Calculated properties

Calculations on Cs2Gd4Cu4S9 (C2/m) with r2SCAN meta-GGA yield a ρ of 5.45 g/cm3, a decomposition energy (negative if stable) of 6 meV/atom and an atomization energy per atom of 4.75 eV per atom.
With r2SCAN meta-GGA, we obtain for YTa7O19 (yttrium heptatantalate) (P-6c2, #188) a ρ of 8.29 g/cm3, a decomposition energy (negative if stable) of -4 meV/atom and an atomization energy per atom of 7.41 eV per atom.
Calculations on FeLa3O6 (Cmc2_1, #36) with r²SCAN+U yield a ρ of 5.94 g/cm3 and a decomposition energy (negative if stable) of 10 meV/atom.
With r2SCAN meta-GGA, we obtain for NbW2Mo8 (C2/m) a ρ of 11.68 g/cm3, a decomposition energy (negative if stable) of 3 meV/atom, an atomization energy per atom of 6.16 eV per atom and a density of states at the Fermi level of 0.46 per eV per atom.
Calculations on LaPt2B2C (lanthanum platinum borocarbide) (I4/mmm, #139) with r²SCAN+rVV10 yield a ρ of 11.62 g/cm3, a decomposition energy (negative if stable) of 12 meV/atom, an atomization energy per atom of 6.85 eV per atom and a density of states at the Fermi level of 0.33 per eV per atom.
Calculations on wurtzite-derived magnesium germanium nitride with r2SCAN meta-GGA yield a ρ of 4.41 g/cm3, a decomposition energy (negative if stable) of -257 meV/atom and an atomization energy per atom of 4.51 eV per atom. Experimentally, it has a density of 4.41 g/cm³ (X-ray density, X-ray powder diffraction).
With r²SCAN+rVV10, we obtain for Y2AuSn (Amm2) a ρ of 7.97 g/cm3, a decomposition energy (negative if stable) of 18 meV/atom, an atomization energy per atom of 4.91 eV per atom and a density of states at the Fermi level of 0.35 per eV per atom.
Calculations on Ba2Pd3 (Cmce) with r2SCAN meta-GGA yield a ρ of 7.74 g/cm3, a decomposition energy (negative if stable) of -2 meV/atom, an atomization energy per atom of 3.90 eV per atom and a density of states at the Fermi level of 0.22 per eV per atom.
Calculations on ZnSr2O3 (C2/c, #15) with r2SCAN meta-GGA yield a ρ of 5.30 g/cm3, a decomposition energy (negative if stable) of 10 meV/atom and an atomization energy per atom of 4.79 eV per atom.
Calculations on ZnAu2SnS4 (I-42m) with r2SCAN meta-GGA yield a ρ of 6.49 g/cm3, a decomposition energy (negative if stable) of 174 meV/atom, an atomization energy per atom of 3.22 eV per atom and a density of states at the Fermi level of 0.01 per eV per atom.
With r2SCAN meta-GGA, we obtain for Ca2Cu2Ga (Immm) a ρ of 4.50 g/cm3, a decomposition energy (negative if stable) of -7 meV/atom, an atomization energy per atom of 3.26 eV per atom and a density of states at the Fermi level of 0.42 per eV per atom.
Calculations on orthorhombic ZnSiN2 (Pna21) with r2SCAN meta-GGA yield a ρ of 4.91 g/cm3, a decomposition energy (negative if stable) of -206 meV/atom and an atomization energy per atom of 4.90 eV per atom.
Calculations on Rb3Se5 (P1, #1) with r2SCAN meta-GGA yield a ρ of 3.70 g/cm3, a decomposition energy (negative if stable) of 45 meV/atom and an atomization energy per atom of 2.72 eV per atom.
Calculations on Sb3AsTe6 (Cm, #8) with r²SCAN+D4 yield a ρ of 6.26 g/cm3 and a decomposition energy (negative if stable) of 12 meV/atom.
Calculations on Th3Y (C2/m, #12) with r²SCAN+rVV10 yield a ρ of 10.33 g/cm3, a decomposition energy (negative if stable) of 49 meV/atom, an atomization energy per atom of 5.80 eV per atom and a density of states at the Fermi level of 1.31 per eV per atom.
With r²SCAN+rVV10, we obtain for ZnBa2S3 (Pnma, #62) a ρ of 4.57 g/cm3, a decomposition energy (negative if stable) of -26 meV/atom and an atomization energy per atom of 4.54 eV per atom. Experiment gives ZnBa2S3 (Pnma) a density of 4.52 g/cm³ (orthorhombic, calculated from lattice parameters).
Calculations on GaBaK (P-3m1, #164) with r2SCAN meta-GGA yield a ρ of 2.72 g/cm3, a decomposition energy (negative if stable) of 19 meV/atom, an atomization energy per atom of 2.22 eV per atom and a density of states at the Fermi level of 0.57 per eV per atom.
With r²SCAN+rVV10, we obtain for RbCaAs (P4/nmm) a ρ of 3.23 g/cm3, a decomposition energy (negative if stable) of -90 meV/atom and an atomization energy per atom of 3.08 eV per atom.
Calculations on AcPt3 (P63/mmc) with r2SCAN meta-GGA yield a ρ of 16.74 g/cm3, a decomposition energy (negative if stable) of 23 meV/atom, an atomization energy per atom of 6.11 eV per atom and a density of states at the Fermi level of 0.60 per eV per atom.
With r2SCAN meta-GGA, we obtain for SnHgCuAgTe4 (I-4, #82) a ρ of 6.49 g/cm3, a decomposition energy (negative if stable) of -2 meV/atom and an atomization energy per atom of 2.63 eV per atom.
With r2SCAN meta-GGA, we obtain for IrCu (R-3m) a ρ of 16.20 g/cm3, a decomposition energy (negative if stable) of 88 meV/atom, an atomization energy per atom of 5.42 eV per atom and a density of states at the Fermi level of 1.02 per eV per atom.
With r2SCAN meta-GGA, we obtain for M'-yttrium orthotantalate (P2/c, #13) a ρ of 7.52 g/cm3, a decomposition energy (negative if stable) of -65 meV/atom and an atomization energy per atom of 7.44 eV per atom. Experiment gives YTaO4 (M' monoclinic, P2/c) a density of 7.55 g/cm³ (lightly doped phosphor).
Calculations on Bi3Ba5F (I4/mcm, #140) with r²SCAN+rVV10 yield a ρ of 6.27 g/cm3, a decomposition energy (negative if stable) of -32 meV/atom and an atomization energy per atom of 3.90 eV per atom.
Calculations on SnGaInO5 (P2/m, #10) with r2SCAN meta-GGA yield a ρ of 6.20 g/cm3, a decomposition energy (negative if stable) of 15 meV/atom and an atomization energy per atom of 4.76 eV per atom.